At the r2SCAN+rVV10//rev-vdW-DF2 level, O* on Rh(111) with 2.0 pre-adsorbed CH$_2$CHCH$_2$* per nm² (in-plane cell area 1.01 nm²) (remark: the same calculation in rev-vdW-DF2 missed its lab check on clean surfaces; the slab's lower magnetic state isn't used) shows a formation energy referenced to gas-phase H$_2$O and H$_2$ of 0.11 eV and a change in E$_{ads}$ with respect to the pristine surface (positive = less strongly bound) of -0.05 eV.

According to RPBE, an Mo adatom at a close-packed step on Mo(110) with Ta at alternate step-edge sites (remark: the same calculation in r2SCAN+rVV10 missed its lab check on barriers; the added element's arrangement is assumed) has a diffusion barrier for hops on the terrace above the step of 0.681 eV, a step-edge diffusion barrier (hopping along the step's foot) of 0.653 eV, an E$_{hop}$ for descent over the step (from the upper edge) of 1.964 eV, an ES barrier for descent by hopping, E$_{saddle}$(step) − E$_{saddle}$(terrace) of 1.504 eV, an energy barrier for an adatom at the upper step edge to descend by exchange with a step-edge atom of 0.782 eV and a saddle-point energy for step descent by exchange relative to the terrace-diffusion saddle point of 0.321 eV.

According to B2GP-PLYP-D3(BJ)//ωB97X-D3(BJ), the gas-phase DEA reaction MoH$_2$F + e⁻ → MoHF⁻ + H (remark: not checked against measurements) has a thermochemical onset at 0 K of 1.28 eV.

According to transition-state theory with Eckart tunneling on CCSD(T)//ωB97X-D3(BJ), gas-phase ligand exchange between NbF$_5$ and Si$_2$H$_6$ to form NbHF$_4$ and SiH$_3$SiH$_2$F (remark: not checked against measurements; its basis overbinds saddles with such heavy atoms, so the barrier is probably too low) has a log₁₀ of the rate coefficient in cm³ molecule⁻¹ s⁻¹ at 100 °C in the high-pressure limit of -24.4, a log₁₀ of the rate coefficient in cm³ molecule⁻¹ s⁻¹ at 200 °C in the high-pressure limit of -22.2, a log₁₀ of the rate coefficient in cm³ molecule⁻¹ s⁻¹ at 300 °C in the high-pressure limit of -20.8 and a log₁₀ of the rate coefficient in cm³ molecule⁻¹ s⁻¹ at 400 °C in the high-pressure limit of -19.7.

At the PBEsol on HSE06 geometries level, Cu on Zn's site next to interstitial H in wurtzite ZnO (space group P63mc) (charge +1, spin 1/2, about Cs symmetry, nucleus: O with 1 Cu at 1.84 Å and 3 Zn at 1.98 to 2.02 Å, 1.84 Å from the atom with the most spin, mean of 2 alike) shows an isotropic part of the ¹⁷O hyperfine tensor of -8.14 MHz, an electron–nuclear dipolar coupling constant T for ¹⁷O (A∥ = A$_{iso}$ + 2T) of -16.8 MHz, an electric quadrupole interaction constant eQV_zz/h of O-17 of -1.75 MHz and an atomic spin population (Voronoi partitioning) of 0.102 electrons.

According to r2SCAN+rVV10, Mg/Ti co-substituted wurtzite AlN with cation-site fractions of 16.7% Mg and 16.7% Ti ((0001) layer biaxially strained by +1%, one Al$_{32}$Mg$_8$Ti$_8$N$_{48}$ quasirandom cell, no configurational averaging) has a volume per cation of 22.22 Å³, a c/a ratio of 1.540, a mean u parameter of 0.3910 and a mean of the two in-plane normal stresses (positive in tension) of 3.4 GPa.

According to DFT (r2SCAN), an O atom (bonded to 3 In and 1 Zn at 1.94 to 2.22 Å) in amorphous In-Ga-Zn oxide (In:Ga:Zn = 10:1:1) (defect-free, quenched sample 2) (remark: such values missed their lab check; a learned potential made the glass) has a ¹⁷O quadrupolar coupling constant C_Q of -2.17 MHz and an EFG asymmetry parameter η of 0.52.

According to r2SCAN+rVV10, t-phase Hf$_{0.5}$Zr$_{0.5}$O$_2$ (P42/nmc) with 12.5% Sc (cation-site basis) and 3.12% compensating O vacancies (O-site basis) (zero stress, one Hf$_{14}$Zr$_{14}$Sc$_4$O$_{62}$ special quasirandom structure (SQS)) has a Bader charge of Sc (average) of 2.12 e, a Bader charge of Hf (average) of 2.74 e, a Bader charge of Zr (average) of 2.69 e and a Bader charge of O (average) of -1.36 e.

At the LAK on r2SCAN geometries level, an O atom (bonded to 1 In, 1 Ga and 1 Zn; 3.04 Å from the defect) at an O vacancy (charge 0; the missing O was bonded to 2 Ga and 1 Zn; nearest metals Ga at 1.4 Å, Zn at 1.4 Å, Ga at 2.1 Å, Zn at 3.5 Å and Zn at 3.6 Å) in amorphous InGaZnO$_4$ quenched at 3 K/ps (remark: such values missed their lab check; a learned potential made the glass) shows a ¹⁷O quadrupolar coupling constant C_Q of 3.05 MHz.

At the RPBE//r2SCAN+rVV10 level, the etch step (*Si)2(*SiH)SiH + HF(g) → (*Si)(*SiH)SiHF + *SiH (HF breaking the Si-Si back bond) on Si(100)(2×1)-H, one H atop each dimer atom (surface area of 1.18 nm² per cell) (remark: not checked against measurements) shows an E$_{ads}$ before reaction (negative = bound) of 0.04 eV and a product energy with respect to the separated reactants of -0.07 eV.

At the RPBE-D3//r2SCAN+rVV10 level, TMA on Ge(111) whose top Ge atoms each carry one H (adsorbed without dissociation, 0.80/nm²) (remark: not checked against measurements; counts from the monomer, though the vapour can be largely dimers) shows an electronic adsorption energy ΔE$_{ads}$, exothermic negative of -0.45 eV.

According to HISS + transition-state theory with r2SCAN prefactors, O-site vacancy in 1:2 In:Zn amorphous oxide (cation atomic ratio) (156-atom supercell, sample 2) (remark: a learned potential made the glass; not checked against measurements; corrected for the glass's own relaxation) has a trap-limited defect diffusivity at 300 °C as log10(D in cm²/s), E$_F$ at the CBM, trapping in charge state 0 of -11.0 and a trap-limited defect diffusivity at 400 °C as log10(D in cm²/s), E$_F$ at the CBM, trapping in charge state 0 of -9.5.

According to rev-vdW-DF2//PBE0-D3(BJ), the gas-phase reaction SiI3CH2CHCH2 → SiI2CH2CHCH2 + I (remark: not checked against measurements) has a 298 K enthalpy of reaction of 274.7 kJ/mol.

According to HSE06 on r2SCAN+rVV10 geometries, the P21/c monoclinic phase of Hf$_{0.5}$Zr$_{0.5}$O$_2$ with Zn dopants at 3.12% of cation sites and charge-neutralizing O vacancies at 1.56% of sites (polar-phase (001) in-plane lattice, ε$_∥$ = 0%, this phase in its lowest-energy epitaxial orientation, single quasirandom Zr$_{16}$Hf$_{15}$ZnO$_{63}$ supercell) (remark: not checked against measurements) has a calculated band gap (counting any defect levels) of 5.41 eV.

At the CCSD(T)//ωB97X-D3(BJ) level, the gas-phase dissociative electron attachment e⁻ + AlH(CF3) → Al(CF3)⁻ + H (remark: not checked against measurements) shows a thermochemical onset at 0 K of 1.15 eV.

At the HSE06 on r2SCAN+rVV10 geometries level, t-phase Hf$_{0.5}$Zr$_{0.5}$O$_2$ (P42/nmc) with 3.12% Zn (cation-site basis) and 1.56% compensating O vacancies (O-site basis) (zero stress, one Zr$_{16}$Hf$_{15}$ZnO$_{63}$ special quasirandom structure (SQS)) (remark: not checked against measurements) shows a highest occupied energy level vs. that of the polar Pca2_1 polymorph, aligned on the anions of -0.17 eV and a ΔE$_C$ relative to the polar Pca21 phase (aligned at the anions) of 0.38 eV.